{"formula": "Σ3 (11-1)/(-1-15)[1-10] asymmetric tilt grain boundary in fcc Cu", "xc": "DFT (PBEsol)", "remark": "not checked against measurements; a lower structure may exist", "work of separation, W_sep [J/m2]": 2.86}
{"formula": "hydrolysis of the Si–C bond in Si(OH)3-C(SiH3)3 (a cluster model of SiC or SiCO) by water in aqueous solution", "case": "in pure water, 3 extra waters treated explicitly, associative pathway other than the most favorable one found", "xc": "ωB97M-V/C-PCM//B3LYP-D4", "remark": "this method missed its lab check", "Gibbs free energy barrier at 25 °C (largest rise from the reactants or any preceding minimum) [kJ/mol]": 137.4}
{"formula": "layered hexagonal (held flat) GaN with Y on 50% of the cation sites", "case": "stress-free, one quasi-random Ga24Y24N48 cell", "xc": "DFT-LDA", "remark": "not checked against measurements", "a-axis lattice parameter [Å]": 3.633, "unit-cell edge c [Å]": 4.755}
{"formula": "amorphous oxide with a metal composition of In:Ga:Zn = 5:1:6", "case": "O atom (bonded to 1 In and 3 Zn at 2.00 to 2.10 Å), defect-free quenched configuration #1", "xc": "r2SCAN meta-GGA", "remark": "such values missed their lab check; a learned potential made the glass", "C_Q(¹⁷O) [MHz]": 2.75, "ηQ": 0.51}
{"formula": "amorphous oxide with a metal composition of In:Ga:Zn = 10:1:1", "case": "O atom (bonded to 4 In; 3.68 Å from the defect) at an O vacancy holding one H (charge +1; as H on metal; the missing O was bonded to 4 In; nearest metals In at 2.2 Å, In at 2.2 Å, In at 2.3 Å, In at 2.3 Å and In at 3.4 Å)", "xc": "r2SCAN meta-GGA", "remark": "such values missed their lab check; a learned potential made the glass", "C_Q(¹⁷O) [MHz]": 2.74, "ηQ": 0.35}
{"formula": "otherwise H-covered Ge(110)", "case": "band of the rock of SiH2 bonded to Ge and Si (mixed with the rock of SiH3 bonded to Si; one mode per cell) at the reacting site after the step Si2H6(g) → Si2H5* + H* (at two bonded surface atoms (bare Ge and bare Ge)), 1.4 nm² cell", "xc": "r2SCAN+rVV10", "remark": "not checked against measurements; this method's intensities are noisy on Si and Ge, and weak ones by twofold or more; the product may have lower forms; less sure, as it couples to atoms that were held", "IR intensity per cell from the dynamic dipole normal to the surface [km/mol]": 1.1}
{"formula": "bare β-Si3N4(0001)", "case": "reaction MeOH → OMe* + H* (dissociative adsorption), 1.50 nm² supercell", "xc": "r2SCAN+rVV10", "ZPE contribution to the adsorption energy of the intact reactant [eV]": 0.09, "zero-point correction to the reaction energy (from the separated reactants to the product) [eV]": 0.09}
{"formula": "amorphous SiO2 film surface with an areal OH density of 4.1/nm²", "case": "reaction benzaldehyde → C7H6O* (in which the surface's O-Si bond parts), in-plane cell area 1.45 nm², pressure of the gas 10 Pa", "xc": "transition-state theory on HSE06-D3(BJ)//r2SCAN+rVV10", "remark": "r2SCAN+rVV10 missed its lab check on sticking probabilities; one patch of a glass that a learned potential made; the slab has a lower form", "lg(r_net / s⁻¹) per site, competing pathways excluded, T = 150 °C": -13.6, "lg(r_net / s⁻¹) per site, competing pathways excluded, T = 250 °C": -10.1, "lg(r_net / s⁻¹) per site, competing pathways excluded, T = 350 °C": -8.8, "lg(r_net / s⁻¹) per site, competing pathways excluded, T = 450 °C": -7.8}
{"formula": "zinc-blende AlAs", "sg": "F-43m", "case": "O on As's site, charge +1", "xc": "r2SCAN meta-GGA", "remark": "such values missed their lab check, which had only other elements", "initial-state Al 2p core-level binding-energy shift relative to the perfect crystal, averaged over 3 atoms 1.9 Å from the defect center [eV]": 1.06, "Al 2p initial-state CLS (binding-energy scale, perfect-crystal reference) of one atom at a distance of 3.6 Å from the defect centre [eV]": 0.95, "initial-state Al 2p core-level binding-energy shift relative to the perfect crystal, averaged over 2 atoms 4.3 Å from the defect center [eV]": 0.14}
{"formula": "SiH4* → SiH3* + H* on Rh(111) already carrying 7.0 × 10¹⁴ Cl adatoms/cm²", "case": "surface cell area 1.01 nm²", "xc": "rev-vdW-DF2", "remark": "this method missed its lab check on clean surfaces' barriers", "TS energy vs. gas-phase reactant [eV]": -1.09}
{"formula": "a free-standing (010) film of 6 cation layers cut from polar orthorhombic (Pca21) ZrO2", "case": "polar axis c, bare", "xc": "HSE06 on r2SCAN+rVV10 geometries", "remark": "not checked against measurements; the k-mesh can miss a band edge", "ionisation potential averaged over the two faces [eV]": 8.10, "average electron affinity (EA) of the top and bottom surfaces [eV]": 2.93, "calculated VBM–CBM gap (counting any surface states) [eV]": 5.17}
{"formula": "gas-phase dissociative ionization e⁻ + 1-C4F8 → CF3CF2CFCF⁺ (rearranged) + F + 2 e⁻", "case": "parent molecule: octafluoro-1-butene", "xc": "B2GP-PLYP-D3(BJ)//ωB97X-D3(BJ)", "remark": "this method's mean absolute error is over its lab check's limit", "0 K thermochemical threshold energy [eV]": 12.82}